Computed values

Formula & Space group & Case & Functional & Remark & Result \\
\hline
Ti$_3$ZrC$_3$ & Cmcm, no. 63 & fixed Ti$_3$VC$_3$ cell & DFT (r2SCAN) & - & elastic Debye temperature 788.8 K \\
ordered Hf$_2$PdAs$_{0.75}$P$_{0.25}$ & Cm, no. 8 & - & hybrid DFT (HSE06) & - & calculated band gap 0.00 eV \\
PtAl$_3$ & P6$_3$/mmc, no. 194 & - & HSE03 & - & calculated band gap 0.00 eV \\
ErPSe$_4$ & I4$_1$/amd, no. 141 & - & HISS & - & largest spin moment on one atom 2.998 μB \\
Cs2BaZn2S4 & C2/m & on the lattice of Cs2BaZn2Se4 & hybrid DFT (HSE06) & - & calculated smallest direct gap 3.139 eV \\
CrB-type TaB & - & biaxially strained by +1% in the (001) plane & DFT (r2SCAN) & - & density of states within about 0.2 eV of the Fermi level 0.204 states/eV per atom; mean Fermi velocity 6.822 10⁵ m/s; energy relative to the unstrained cell 4.241 meV/atom; mean in-plane stress, positive in tension 6.008 GPa \\
Sn$_2$ZrS$_4$Se$_2$ & C2/m, no. 12 & - & r2SCAN+D3(BJ) & - & volume 24.3 Å³ per atom \\
Li5AgCu & Imm2 & - & DFT (PBEsol) & - & lowest optical phonon at the zone centre (negative if imaginary) 27.68 cm⁻¹ \\
Cu$_2$AsCl & P3m1, no. 156 & P = 3 GPa & PBEsol+D3(BJ) & - & volume 15.2 Å³ per atom \\
Zr$_3$Ge$_4$ & Cmcm, no. 63 & - & MACE-MPA-0 (machine-learned potential) & - & formation energy -0.66 eV per atom \\
B82 Ni$_2$In & - & - & hybrid DFT (HSE06) & - & calculated band gap 0.00 eV \\
ordered TiSi$_{0.5}$Ge$_{0.5}$ & C2/m, no. 12 & biaxially strained by +1% in the (100) plane & DFT (r2SCAN) & - & longest distance from Ge to its first shell of neighbours 3.157 Å \\
Ga$_2$B$_4$As$_3$Sb$_3$ & P3m1, no. 156 & - & GW (G0W0 from HSE06) & - & calculated band gap 1.12 eV \\
ordered Li$_2$TlAlSe$_{1.5}$S$_{2.5}$ & P1, no. 1 & - & DFT (r2SCAN) & - & calculated smallest direct gap 2.161 eV \\
Fe$_3$As & P6$_3$/mmc, no. 194 & 120° spin configuration & WC & - & density of states within about 0.2 eV of the Fermi level 1.475 states/eV per atom; largest spin moment on one atom 1.560 μB; energy relative to the parallel start 157.0 meV per Fe atom \\
Ta$_2$Co & I4/mcm, no. 140 & uniaxially strained by +3% along [110], zero transverse strain & DFT (r2SCAN) & - & energy relative to the unstrained cell 13.58 meV/atom; uniaxial stress, positive in tension 9.238 GPa \\
Ru2PtNiSi4 & Amm2 & - & OFR2 & doubtful: it includes the strain energy of another functional's geometry & formation energy -0.46 eV per atom \\
AlGaSnBi$_2$ & P4/nmm, no. 129 & - & PBEsol+D3(BJ) & - & density of states within about 0.4 eV of the Fermi level 0.525 states/eV per atom \\
NaPbRhH$_6$ & F$\bar{4}$3m, no. 216 & - & BEEF-vdW & - & volume 11.7 Å³ per atom \\
GaAl$_5$P$_5$N & P3m1, no. 156 & - & revM06 & - & calculated band gap 2.79 eV \\
orthorhombic Cu$_2$CdGeS$_4$ & - & - & DFT (r2SCAN) & - & mean electron effective mass 0.15 electron masses \\
ordered KCaAs$_{0.25}$P$_{0.75}$ & Amm2, no. 38 & - & DFT (r2SCAN) & - & calculated band gap 2.09 eV \\
ZrTaSTe$_3$ & P3m1, no. 156 & biaxially strained by -1.5% in the (0001) plane & r2SCAN+D3(BJ) & - & density of states within about 0.2 eV of the Fermi level 0.601 states/eV per atom; mean in-plane stress, positive in tension -1.598 GPa \\
MgLu$_3$Rh$_3$Zn$_2$ & Amm2, no. 38 & - & DFT (r2SCAN) & - & density of states within about 0.2 eV of the Fermi level 0.471 states/eV per atom \\
CsNa$_2$PO$_4$ & I$\bar{4}$2m, no. 121 & - & hybrid DFT (HSE06) & - & volume 15.8 Å³ per atom \\
HfZrO4 & Cmmm & - & HSE06+BSE & - & binding energy of the lowest direct exciton 0.450 eV; refractive index at 589 nm with excitons 2.213 \\
Co$_2$TiSi$_2$ & I4/mmm, no. 139 & - & PET-OMat-S (machine-learned potential) & without LO-TO splitting & highest zone-center phonon frequency 528 cm⁻¹ \\
UZr$_2$O$_6$ & C2/m, no. 12 & - & DFT (PBEsol) & - & volume 14.0 Å³ per atom \\
Mo$_2$Ga$_2$C & P6$_3$/mmc, no. 194 & uniaxial strain ε = -0.8% along [0001] & WC & - & density of states within about 0.2 eV of the Fermi level 0.425 states/eV per atom \\
CI$_3$F & Pnma, no. 62 & P = 6 GPa & rVV10 & - & volume 24.8 Å³ per atom \\
FeB-type ZrGe & - & biaxially strained by -0.75% in the (001) plane & WC & - & density of states within about 0.2 eV of the Fermi level 0.239 states/eV per atom \\
Nb$_2$S$_5$ & Pmma, no. 51 & - & DFT (r2SCAN) & - & density 3.636 g/cm³; mean distance to the nearest neighbour 2.394 Å; lattice constant a 8.811 Å; lattice constant b 4.734 Å; lattice constant c 7.579 Å; mean distance from the S site to its first shell of neighbours 2.421 Å \\